Computed values

| compound | symmetry | case | theory | remark | ε_eng at peak tensile stress [%] |
|---|---|---|---|---|---|
| aluminum nitride (AlN) | No. 186 | B4 structure, tensile axis ∥ [10-10], uniaxial stress state | RPBE | not checked against measurements | 16.9 |
| La2O3 | P-3m1 | A-type structure, in tension along [0001], other stresses relaxed | RPBE | not checked against measurements | 11.2 |
| tungsten silicide (WSi2) | No. 139 | C11b structure, uniaxial tension along [001], all other stress components relaxed | RPBE | not checked against measurements; in r2SCAN an instability sets in before the peak | 17.5 |
| InSb | F-43m | in tension along [111], other stresses relaxed | r²SCAN | not checked against measurements | 17.5 |
| magnesium oxide (MgO) | No. 225 | tensile axis ∥ [111], all other σ_ij = 0 | GGA-PBEsol | not checked against measurements; in r2SCAN an instability sets in before the peak | 40 |
| Cu | No. 225 | tensile axis ∥ [210], all other σ_ij = 0 | r²SCAN | not checked against measurements | 7.5 |
| titanium silicide (TiSi2) | No. 70 | C54 phase, b < a < c, uniaxial tension along [101], all other stress components relaxed | r²SCAN | not checked against measurements | 15.7 |
| C | No. 227 | tensile axis ∥ [221], all other σ_ij = 0 | r²SCAN | not checked against measurements | 13.8 |
| Nb | Im-3m | in tension along [110], other stresses relaxed | GGA-PBEsol | not checked against measurements; in r2SCAN an instability sets in before the peak | 40 |
| C1 Si1 | No. 216 | tensile axis ∥ [110], all other σ_ij = 0 | RPBE | not checked against measurements | 30 |
| titanium nitride (TiN) | No. 225 | tensile axis ∥ [100], all other σ_ij = 0 | r²SCAN | not checked against measurements; in r2SCAN an instability sets in before the peak | 15 |
| Ru | No. 194 | tensile axis ∥ [10-11], all other σ_ij = 0 | RPBE | not checked against measurements | 9.6 |
| RuAl | Pm-3m | in tension along [110], other stresses relaxed | RPBE | not checked against measurements; in r2SCAN an instability sets in before the peak | 25 |
| molybdenum silicide (MoSi2) | No. 139 | C11b structure, uniaxial tension along [001], all other stress components relaxed | r²SCAN | not checked against measurements; in r2SCAN an instability sets in before the peak | 17.5 |
| aluminum arsenide (AlAs) | No. 216 | tensile axis ∥ [110], all other σ_ij = 0 | RPBE | not checked against measurements | 25 |
| platinum silicide (Pt2Si) | No. 139 | tensile axis ∥ [110], all other σ_ij = 0 | GGA-PBEsol | not checked against measurements | 2.1 |
| Ta | Im-3m | in tension along [111], other stresses relaxed | r²SCAN | not checked against measurements; the structure may change to another form before the highest stress; in r2SCAN an instability sets in before the peak | 37.5 |
| lithium niobium oxide (LiNbO3) | No. 161 | LiNbO3 prototype, [2-1-10] tensile loading, all other stresses zero | GGA-PBEsol | not checked against measurements | 8.0 |
| B1 N1 | No. 216 | tensile axis ∥ [110], all other σ_ij = 0 | RPBE | not checked against measurements; in r2SCAN an instability sets in before the peak | 20 |
| cobalt silicide (CoSi2) | No. 225 | fluorite structure, uniaxial tension along [111], all other stress components relaxed | r²SCAN | not checked against measurements; the structure may change to another form before the highest stress; a finer k-mesh gives an earlier, lower first peak; in r2SCAN an instability sets in before the peak | 32.5 |
| tantalum nitride (TaN) | No. 187 | WC prototype, [10-11] tensile loading, all other stresses zero | GGA-PBEsol | not checked against measurements | 11.5 |
| Pd-Al compound Pd2Al3 | No. 164 | D513 structure, in tension along [0001], other stresses relaxed | r²SCAN | not checked against measurements | 17.5 |
| indium arsenide (InAs) | No. 216 | tensile axis ∥ [100], all other σ_ij = 0 | GGA-PBEsol | not checked against measurements | 30 |
| zinc oxide (ZnO) | No. 186 | B4 structure, tensile axis ∥ [2-1-10], uniaxial stress state | RPBE | not checked against measurements | 21.2 |